Zr4ZnInC2 [P-6m2], (11-20) surface plane, slab thickness = 5.0 Å by PBEsol → density of states within about 0.2 eV of the Fermi level 0.855 states/eV per atom
RaO, (11-20) thin film, ~12 Å thick, outermost Ra replaced by Ba by HSEsol+SOC → electron affinity 0.56 eV
GaSF, Sn incorporated on the Ga sublattice in a sheet, site fraction 1/12 by HSE06 → computed widest gap near the Fermi level 2.164 eV, computed gap between filled and empty levels 1.343 eV, net spin moment of the cell 1 μB, largest spin moment on one atom 0.271 μB
Ti4CrAlN2 [P-6m2], (11-20) surface, 4.4 Å film by PET-OMat-S (machine-learned potential) → surface energy 2.09 J/m²
Ir3RhSn2 [Pmn21] by PET-MAD-S 1.6 (machine-learned potential) → energy of formation -0.07 eV per atom
VSe2 [R3m], isolated sheet, 2 monolayers by LDA → net moment 0.28 μB per atom
SrBi2SnO6 [R3], neutral vacant Bi site (site 1 of 2), supercell of 30 atoms by rSCAN → largest spin moment on one atom 0.116 μB
Zr6RuBi2 [P31m] by optB86b-vdW → density of states within about 0.4 eV of the Fermi level 0.948 states/eV per atom
TiRh4Zn2Al [P4/mmm] by r2SCAN+rVV10+SOC → density of states within about 0.4 eV of the Fermi level 0.237 states/eV per atom
Ti5Zn2Al [I4/mmm], (100) surface plane, slab thickness = 7.9 Å by r2SCAN+D3(BJ) → density of states within about 0.2 eV of the Fermi level 1.014 states/eV per atom
Y3PtAl3Ge2 [P-62m], neutral Al on the Ge site, 27-atom supercell, referenced to the pure elements by HSE06 (remark: doubtful: it includes the strain energy of another functional's geometry) → defect formation energy 0.62 eV
LaAu3Al3 [Pmmn], (100) surface, 8.8 Å film by HSE06 → work function 4.03 eV
Ba2TaN3 [C2/c], (001) surface plane, slab thickness = 6.6 Å by MACE-MPA-0 (machine-learned potential) → surface energy 0.60 J/m²
rock-salt ScS [Fm-3m], Zn substituting for Sc, 12.5% Zn by PBEsol+D3(BJ) → density of states within about 0.4 eV of the Fermi level 0.552 states/eV per atom
FePd4 [I4/m] by EAM (force field) → elastic constant C44 81.66 GPa, highest zone-centre vibration of the computed cell 206.6 cm⁻¹, Poisson's ratio (Hill average) 0.374, longitudinal speed of sound in a polycrystal 4.908 km/s, transverse speed of sound in a polycrystal 2.199 km/s, elastic Debye temperature 305.4 K
Cu2GeTe3 [P1], neutral Te on the Ge site (site 3 of 4), 24-atom supercell, referenced to the pure elements by mBEEF (remark: doubtful: it includes the strain energy of another functional's geometry) → defect formation energy 1.19 eV
Hf6FeNi [I4/mmm], (100) surface, 6.7 Å film by HSE06 → computed band gap 0.00 eV
B6PAs3Sb2 [P3m1], Bi substituting for As (site 1 of 3), 1 in 12 by HSE06 → substitution energy 2.28 eV
Hf5Pt3 [P63/mcm], neutral vacant Hf site (5-fold site), 32-atom cell, Hf-rich growth conditions by MS-PBEl (remark: doubtful: it includes the strain energy of another functional's geometry) → defect formation energy 3.53 eV
ZrAgZn2 [Fm-3m], (110) surface, 4.5 Å film by HSE06 (remark: doubtful: it includes the strain energy of another functional's geometry) → surface energy 1.16 J/m²
UAsS [P4/nmm] by SevenNet-0 (machine-learned potential) → energy of formation -1.17 eV per atom
CaAu2GaGe [P4/nmm], (100) surface plane, slab thickness = 8.6 Å by LDA (remark: doubtful) → density of states within about 0.2 eV of the Fermi level 0.492 states/eV per atom
Fr2CuF6 [Fm-3m], Zn incorporated on the Cu sublattice, site fraction 1/4 by HSE06 (remark: doubtful: the cells may differ in a second way, such as a distortion that only some of them made, so their differences needn't come from the stated change) → density of states within about 0.4 eV of the Fermi level 0.004 states/eV per atom
CoSn4 [P4/nbm] by r2SCAN+rVV10 → density of states within about 0.2 eV of the Fermi level 0.396 states/eV per atom
MoSSe, P substituting for S in a sheet, 1 in 12 by PBEsol (remark: doubtful) → ionization potential 5.92 eV
Mg2Mo3O8 [P63mc], Cu substituting for Mg (6-fold site), 1 in 4 by r2SCAN+rVV10 (remark: doubtful: it includes the strain energy of another functional's geometry) → substitution energy 5.34 eV
BaPt2Sb2 [C2/m], neutral vacant Ba site, supercell of 40 atoms by r2SCAN+SOC → density of states within about 0.4 eV of the Fermi level 0.487 states/eV per atom
Co2Pd3Si10 [Immm] by PBEsol → computed band gap 0.00 eV
K2Na2HgAs2 [R-3m], (11-20) surface, 10.6 Å film by r²SCAN → ionization potential 3.25 eV
VOF2 [Imm2] by HSE06+D3 → volume 12.3 Å³ per atom
InSbS [C2/m] by LDA → bulk modulus 21 GPa
CaMg8Y3 [P3m1], neutral vacant Y site (next to 3 Ca, 12 Mg and 1 Y), supercell of 36 atoms by PBEsol → density of states within about 0.4 eV of the Fermi level 0.958 states/eV per atom